Calculated properties

Fe8Co (space group I4/mmm) by PET-OMat-S (machine-learned potential) => ΔEf -0.02 eV/atom
Ru7Pt (space group Fmm2) by LAK => density of states N(E) averaged over approximately EF ± 0.2 eV 0.842 states/eV per atom
C5H13Cl3N2Zn (space group P2_1), external pressure of 2 GPa by HSE06+D3 => calculated band gap 6.84 eV
CoPtNi2Si4 (space group I4mm), -2.4% biaxial strain parallel to (001) by DFT (PBEsol) => cell volume per atom 11.7 Å^3/atom
Zn2PN3 (space group Cmc21), +2% biaxial strain in the (001) plane by r2SCAN meta-GGA => calculated smallest direct gap 3.780 eV
In4BP5 (space group I-4m2) by DFT (PBEsol) => ΔEf -0.01 eV/atom
Nb3VO10 (space group Pm) by r2SCAN meta-GGA => cell volume per atom 13.6 Å^3/atom
LaPtAlO6 (space group P312), ε_biax = -3% in the (10-10) plane, all other strains zero by MACE-MPA-0 (machine-learned potential) => energy difference ΔE with respect to the unstrained lattice 22.06 meV atom⁻¹, mean in-plane stress σ∥ (positive = tensile) -9.399 GPa
TiWAs2 (space group Pmc2_1) by PET-OMat-S (machine-learned potential) => Hill-averaged shear modulus GH 82.81 GPa, polycrystalline Young's modulus (Hill) 208.0 GPa, νH 0.256, speed of sound (longitudinal, polycrystalline) 5.187 km/s, vt (polycrystal) 2.971 km/s, Debye temperature ΘD from the average sound velocity 383.1 K
LuScMn4C4 (space group F222), +1.2% biaxial strain parallel to (001) by HSE06 hybrid DFT => density of states N(E) averaged over approximately EF ± 0.2 eV 0.290 states/eV per atom, energy difference ΔE with respect to the unstrained lattice 3.688 meV atom⁻¹, mean in-plane stress σ∥ (positive = tensile) 4.599 GPa
InAl5P3Sb3 (space group P3m1) by r2SCAN-L => cell volume per atom 25.4 Å^3/atom
Si4CSn3 (space group Pmm2), +2% biaxial strain in the (001) plane, other dimensions held by HSE06 hybrid DFT => density of states N(E) averaged over approximately EF ± 0.2 eV 0.036 states/eV per atom
Cr4FeIr4 (space group Imm2) by HSE06 hybrid DFT => calculated band gap 0.00 eV
MgCoNi3O8 (space group R-3m), +3% biaxial strain parallel to (11-20) by DFT (PBEsol) => density of states N(E) averaged over approximately EF ± 0.4 eV 0.680 states/eV per atom, energy difference ΔE with respect to the unstrained lattice 11.60 meV atom⁻¹, mean in-plane stress σ∥ (positive = tensile) 5.926 GPa
alpha-CsReO4 (space group I4_1/amd), external pressure of 8 GPa by r2SCAN0 => calculated band gap 6.72 eV
TiNi2Si3 (space group R3m), external pressure of 4.5 GPa by r2SCAN meta-GGA => density of states N(E) averaged over approximately EF ± 0.2 eV 0.212 states/eV per atom
CsBrF2 (space group R-3m) by DFT (PBEsol) => density ρ 3.395 g/cm^3, average distance from each atom to its closest neighbor 2.229 Å, lattice parameter a 4.880 Å, unit cell dimension c 17.84 Å, avg. NN distance at the Cs site (6 neighbors) 2.989 Å
Ti5Ge2Si3 (space group P2/m), external pressure of 3 GPa by DFT-LDA (remark: doubtful) => density of states N(E) averaged over approximately EF ± 0.2 eV 0.563 states/eV per atom
Na2CuSbS4 (space group I-42m) by r2SCAN meta-GGA => density ρ 3.075 g/cm^3, average distance from each atom to its closest neighbor 2.432 Å, lattice parameter a 5.469 Å, unit cell dimension c 12.98 Å, avg. NN distance at the Na site (4 neighbors) 2.713 Å
Na3LuCl6 (space group R3) by PET-OMat-S (machine-learned potential) => cell volume per atom 26.5 Å^3/atom
Hf4ZrAg5 (space group P4/mmm) by DFT (PBEsol) => Hill-averaged shear modulus GH 26.04 GPa, polycrystalline Young's modulus (Hill) 72.91 GPa, elastic stiffness constant C11 125.1 GPa, elastic stiffness constant C12 117.0 GPa, elastic stiffness constant C13 113.5 GPa, elastic stiffness constant C33 172.3 GPa
Ta7Pt6 (space group R-3m), uniaxial [11-20] strain of -1.5%, laterally clamped by r2SCAN meta-GGA => average distance from each atom to its closest neighbor 2.662 Å, shortest Pt nearest-neighbour distance 2.537 Å, maximum distance from Pt to its first-shell neighbors 3.167 Å
InAlTe2 (space group I-42d) by r2SCAN meta-GGA => ΔEf -0.39 eV/atom
TlAsH4 (space group C2) by DD-r2SCANH => calculated smallest direct gap 2.630 eV
KAsHf2O6 (space group Amm2) by DFT (PBEsol) => average electron effective mass 1.15 m_e
TlPb2F5 (space group I4/mmm) by r2SCAN+rVV10 => average electron effective mass 0.49 m_e
Mo3S4Se2 (space group Cm), +3% biaxial strain in the (001) plane, other dimensions held by GFN1-xTB (tight binding) (remark: doubtful: it relaxed to a cell whose proportions differ from the given one's by over 8%) => reciprocal of the direction-averaged inverse hole effective mass 1.230 m_e, energy difference ΔE with respect to the unstrained lattice 11.57 meV atom⁻¹, mean in-plane stress σ∥ (positive = tensile) 3.114 GPa
AlGa4NP4 (space group P1), -1.6% biaxial strain parallel to (001) by DFT (PBEsol) => average electron effective mass 0.34 m_e
C5H4N2O3S2 (space group P-1), external pressure of 1 GPa by HSE06+D3 => maximum distance from N to its first-shell neighbors 1.023 Å, volume change -5.715 %
Mo2Ru (space group P-3m1) by vdW-DF => density of states N(E) averaged over approximately EF ± 0.2 eV 1.240 states/eV per atom
NaSnH (space group P21/m) by AM05 (remark: doubtful: it includes the strain energy of another functional's geometry) => ΔEf -0.09 eV/atom
Bi4In4Se8TeS3 (space group Pm) by r2SCAN+D3(BJ) => average electron effective mass 0.16 m_e